First-principles data

Q: What does PBEsol give for a neutral missing Mn atom in MnCo3 (P-6m2) (simulation box of 36 atoms) (remark: doubtful)?
A: The density of states within about 0.4 eV of the Fermi level is 1.305 states/eV per atom, the spin polarisation near the Fermi level is -7.54 %, the net spin moment of the cell is 24.72 μB and the largest spin moment on one atom is 1.540 μB.

Task: estimate the HSE06@PBE result for Cs3Cl2Br(11-20) surface (P-3m1) (film 9.9 angstroms in thickness).
Answer: theoretical smallest direct gap 5.003 eV

Q: What does r2SCAN+D3(BJ) give for Cl substituting for S (site 1 of 4) in hexagonal ZnIn2S4 (P-3m1) (1 in 24) (remark: doubtful)?
A: The theoretical widest gap near the Fermi level is 0.430 eV.
Experimentally, undoped ZnIn2S4 (phase not stated) has a band gap of 2.99 eV (single crystal, 91 K).

Q: What does HSE06+D3 give for a two-dimensional (2D) nanosheet of ordered HfS0.5Se1.5 (P2/m) (2-layer stack)?
A: The mean distance to the nearest neighbour is 2.605 Å, the height between the outermost atoms is 9.499 Å and the mean spacing of the layers is 6.295 Å.

Task: estimate the PBEsol result for Sc2LiAgHf2Se8 (Imm2).
Answer: hole mass (harmonic mean over directions) 0.309 m_e and energy of mixing from ScLiHfSe4 and ScAgHfSe4 in the Imma structure 0.421 meV/atom

Task: estimate the SG4 result for CuGa2AsSe2(010) surface (Cmc2_1) (film 10.3 angstroms in thickness) (remark: doubtful: it includes the strain energy of another functional's geometry).
Answer: surface energy 0.31 J/m²

Q: What does r2SCAN give for a neutral missing Te atom (site 6 of 8) in Cd3Hg4ZnTe8 (Pm) (simulation box of 32 atoms)?
A: The mean outward shift of the defect site's first shell of neighbours is -0.147 Å and the largest shift of a host atom is 0.940 Å.

Task: estimate the HSE06 result for BiSb2GaTe6 (Cm) (remark: doubtful: the average over energy may be far from the value at the Fermi level itself, and can even change the other way).
Answer: density of states within about 0.4 eV of the Fermi level 0.166 states/eV per atom

Task: estimate the AM05 result for substitutional Ga on the Ge site in Co6BGe2 (P-62m) (1 out of 6) (remark: doubtful: it includes the strain energy of another functional's geometry).
Answer: substitution energy 0.18 eV

Q: What does EV93 give for LiBeAs(11-20) surface (P6_3mc) (film 9.6 angstroms in thickness)?
A: The electron affinity is 2.86 eV.

Q: What does HSE06 give for ordered Sn0.75Ge0.25Se (Pm)?
A: The theoretical widest gap near the Fermi level is 1.031 eV and the theoretical gap between filled and empty levels is 1.031 eV.

Q: What does HSE06 give for Mg5Zr2Ta2 (Immm)?
A: The density of states within about 0.4 eV of the Fermi level is 0.475 states/eV per atom, the shear modulus (Hill average) is 47.49 GPa, the Young's modulus (Hill average) is 115.3 GPa, the highest zone-centre vibration of the computed cell is 262.1 cm⁻¹, the Poisson's ratio (Hill average) is 0.214 and the longitudinal speed of sound in a polycrystal is 4.769 km/s.

Task: estimate the GAM result for Cs3OsO4 (I4/mmm).
Answer: density of states within about 0.4 eV of the Fermi level 0.393 states/eV per atom, spin polarisation near the Fermi level 83.36 % and largest spin moment on one atom 0.627 μB

Task: estimate the optB88-vdW result for orthorhombic Bi2SiO5 (Cmc2_1) (remark: doubtful).
Answer: mean electron effective mass 0.47 electron masses

Q: What does r2SCAN give for substitutional Ta on the vanadium site in MgV2O4 (I4_1/amd) (1 out of 8)?
A: The density of states within about 0.4 eV of the Fermi level is 0.314 states/eV per atom, the spin polarisation near the Fermi level is 21.85 %, the net spin moment of the cell is 2.538 μB and the largest spin moment on one atom is 2.010 μB.

Task: estimate the r2SCAN result for substitutional P on the S site (site 1 of 2) in ordered PbS0.5Se0.5 (Pmmm) (1 out of 6).
Answer: lattice constant a 4.253 Å, lattice constant b 6.071 Å, lattice constant c 12.91 Å, mean distance from the doped site to its 6 nearest neighbours 2.933 Å and change in volume per atom -1.004 %

Q: What does HSE06+D3(BJ) give for RhSb3Se4S4 (C2/m)?
A: The theoretical band gap is 0.00 eV.

Task: estimate the PBEsol result for substitutional Si on the Ge site in Fe2AlGe (Fm-3m) (1 out of 8).
Answer: substitution energy -0.98 eV

Task: estimate the LDA result for a neutral Rb interstitial in RbHg2InTe4 (I222) (simulation box of 32 atoms).
Answer: theoretical widest gap near the Fermi level 1.041 eV and theoretical gap between filled and empty levels 0.000 eV

Q: What does r2SCAN give for Sr8Cu7Pd (Pmm2) (pair arrangement: intermediate)?
A: The shortest distance between the two Pd atoms is 4.302 Å.

Task: estimate the HSE06 result for the (11-20) surface of Ti4AlSnC2 (P-6m2) (6.2 Å film).
Answer: work function 3.50 eV

Task: estimate the SOGGA result for a neutral missing Al atom (next to 9 Al and 3 Ni) in NiCuAl2 (Cm) (36-atom supercell, elemental reference states) (remark: doubtful: it includes the strain energy of another functional's geometry).
Answer: formation energy 1.66 eV

Task: estimate the HSE12 result for the (100) surface of Sc2Se (Pnma) (14.4 Å film) (remark: doubtful: it includes the strain energy of another functional's geometry).
Answer: surface energy 0.86 J/m²

Task: estimate the r2SCAN+rVV10 result for Ag substituting for Mo in alpha-MoO3 (Pnma) (25% Ag) (remark: doubtful: the moment doesn't fit the electron count, so bands are partly filled on this k-mesh).
Answer: net spin moment of the cell 2.837 μB and largest spin moment on one atom 0.971 μB

Task: estimate the r2SCAN+SOC result for Rh7Al (Fm-3m).
Answer: density of states within about 0.4 eV of the Fermi level 0.942 states/eV per atom

Q: What does mBEEF give for substitutional In on the Zn site (site 1 of 3) in Mg2Zn5O7 (C2/m) (1 out of 15) (remark: doubtful: it includes the strain energy of another functional's geometry)?
A: The substitution energy is 1.74 eV.

Q: What does BLYP give for Ir3Se2Te4(110) surface (C2/m) (film 7.7 angstroms in thickness)?
A: The density of states within about 0.2 eV of the Fermi level is 0.558 states/eV per atom.

Task: estimate the PBEsol result for MnPtCuAl(110) surface (F-43m) (film 8.5 angstroms in thickness).
Answer: surface energy 1.65 J/m²

Task: estimate the r2SCAN result for Zr2TiSnTe8 (P2/m).
Answer: density of states within about 0.4 eV of the Fermi level 0.376 states/eV per atom

Task: estimate the AK13 result for ordered MgS0.2Se0.8 (I-4).
Answer: mean electron effective mass 0.33 electron masses

Task: estimate the WC result for the (001) surface of BeP2 (C2/c) (7.5 Å film) (remark: doubtful: it includes the strain energy of another functional's geometry).
Answer: surface energy 1.44 J/m²

Task: estimate the r2SCAN result for a neutral Cu vacancy (site 2 of 4) in Cu9Zn2Ge (P4/mmm) (48-atom cell).
Answer: mean outward shift of the defect site's first shell of neighbours -0.030 Å and largest shift of a host atom 0.095 Å